Calculated properties

RPA+rSE@PBEsol//r2SCAN+rVV10 gives NH3 on α-cristobalite SiO2(101) with 4.9 single silanols per nm² (molecular adsorbate, areal density 0.61 nm⁻²) (remark: the same calculation in CCSD(T)-corrected RPA+rSE missed its lab check) an adsorbate binding energy Eb (more negative = stronger binding) of -0.67 eV.
rev-vdW-DF2 gives Al(CH3CH(CH2)CH3)3 adsorbed on Al-terminated θ-CuAl2(001) precovered with 1.6 acac per nm² (1.83 nm² cell, acac: acetylacetonate) (remark: this method missed its lab check on clean surfaces) an adsorption energy ΔE_ads (exothermic negative) of -0.94 eV.
rev-vdW-DF2//r2SCAN+rVV10 predicts that Zr(NEtMe)4 adsorbed on β-Si3N4(0001) with 6.0 F and 6.0 NH per nm² (molecular adsorbate, areal density 0.67 nm⁻²) (remark: not checked against measurements) has an adsorbate binding energy Eb (more negative = stronger binding) of -0.63 eV.
optB88-vdW//rev-vdW-DF2 predicts that Mo(N(CH3)2)4 adsorbed on Mo(110) precovered with 4.6 NH per nm² (surface cell area 1.75 nm²) (remark: the same calculation in rev-vdW-DF2 missed its lab check on clean surfaces) has an adsorption energy ΔE_ads (exothermic negative) of -2.93 eV.
rev-vdW-DF2//r2SCAN+rVV10 predicts that HCl adsorbed on hydroxylated anatase TiO2(001), with 4.7 terminal OH per nm² (coverage 0.78 per nm², intact) (remark: not checked against measurements; the real surface's reconstruction is left out) has an adsorbate binding energy Eb (more negative = stronger binding) of -0.49 eV.
vdW-DF2 gives benzene adsorbed on TiN(111), with a full layer of O in the places of the next N (molecular adsorbate, areal density 1.08 nm⁻²) (remark: not checked against measurements; an idealized termination) an adsorbate binding energy Eb (more negative = stronger binding) of -0.45 eV.
optB88-vdW//rev-vdW-DF2 gives adsorbed MoOCl on β-phase Mo2N(001) with a mixed Mo–N termination (remark: the same calculation in rev-vdW-DF2 missed its lab check) an adsorption energy ΔE_ads (exothermic negative) of -5.88 eV and a formation energy referenced to solid Mo and gas-phase HCl, H2O and H2 of -2.72 eV.
rev-vdW-DF2 predicts that HBr on Si-terminated C54 TiSi2(111) with 18.4 preadsorbed Si atoms per nm² (surface cell area 1.36 nm²) (remark: this method missed its lab check on clean surfaces; the surface itself rearranges; the layer rearranges into a lower form than its reference; an adsorbed state may be short-lived; the layer is metastable) has an adsorption energy ΔE_ads (exothermic negative) of -0.89 eV and a shift in adsorption energy vs. the clean surface (positive if weaker) of -0.63 eV.
rev-vdW-DF2 gives SiBr2Cl2 adsorbed on Si-terminated TaSi2(10-12) (remark: this method missed its lab check) an adsorption energy ΔE_ads (exothermic negative) of -0.48 eV and a formation energy with HCl(g), SiH4(g), HBr(g) and H2(g) as reference species of -3.54 eV.
rev-vdW-DF2//r2SCAN+rVV10 predicts that C2H6 adsorbate on hexagonal La2O3(0001) bearing 10.0 OH per nm² from hydroxylation (molecular adsorbate, areal density 0.83 nm⁻²) (remark: not checked against measurements; one of several forms of this termination; the surface is metastable, as it has a lower form) has an adsorbate binding energy Eb (more negative = stronger binding) of -0.25 eV.
HSE06-D3//r2SCAN+rVV10 predicts that AlMe2(OiPr) adsorbed on bare amorphous InGaZnO4 (molecular adsorbate, areal density 0.86 nm⁻²) (remark: not checked against measurements; one small patch, and a learned potential made the glass; counts from the monomer, though the vapour can be largely dimers) has an adsorbate binding energy Eb (more negative = stronger binding) of -3.41 eV.
r2SCAN+rVV10 gives acetylacetone (enol) adsorbed on hydroxylated wurtzite ZnO(0001), with 5.6 bridging OH per nm² (coverage 0.92 per nm², intact) (remark: not checked against measurements; the slab has an unscreened polarization field; at best metastable, as a reacted form is lower in r2SCAN+rVV10; a bond of the surface opens) an adsorbate binding energy Eb (more negative = stronger binding) of -1.47 eV.
vdW-DF2 gives SiHMe3 adsorbed on bare RuAl(110) (molecular adsorbate, areal density 1.00 nm⁻²) (remark: the same calculation in r2SCAN+rVV10 missed its lab check; at best metastable, as a reacted form is lower in r2SCAN+rVV10) an adsorbate binding energy Eb (more negative = stronger binding) of -0.43 eV.
r2SCAN+rVV10//rev-vdW-DF2 gives Hdmap adsorbed on Si-terminated NiSi2(111) (Hdmap: 1-dimethylamino-2-propanol) (remark: the same calculation in rev-vdW-DF2 missed its lab check) an adsorption energy ΔE_ads (exothermic negative) of -1.23 eV and a formation energy with CH4(g), H2O(g), NH3(g) and H2(g) as reference species of 3.85 eV.
RPBE//rev-vdW-DF2 predicts that Rh(EtCp)(cod) adsorbed on Rh(111) (cod: 1,5-cyclooctadiene) (remark: the same calculation in rev-vdW-DF2 missed its lab check) has an adsorption energy ΔE_ads (exothermic negative) of 0.37 eV and a formation energy w.r.t. Rh(s) + CH4(g) + H2(g) of 17.73 eV.
RPBE-D3//r2SCAN+rVV10 gives trisilylamine adsorbed on AlN(0001), with NH2 on three in four of the top Al atoms and NH3 on the rest (molecular adsorbate, areal density 1.00 nm⁻²) (remark: not checked against measurements; the slab has an unscreened polarization field) an adsorbate binding energy Eb (more negative = stronger binding) of -0.50 eV.